When AgLaBaTe2Se [No. 63] is calculated with HSE06 + spin-orbit coupling, the undoped a-axis Seebeck coefficient at 900 K is -123 uV/K, the Seebeck coefficient Sb of the undoped material at 900 K is 124 uV/K and the thermopower S (undoped, c direction, 900 K) is -424 uV/K.

We ran r2SCAN on walstromite (Ca2BaSi3O9) and found that its heat capacity per unit mass at constant volume and 298 K is 0.578 J g⁻¹ K⁻¹.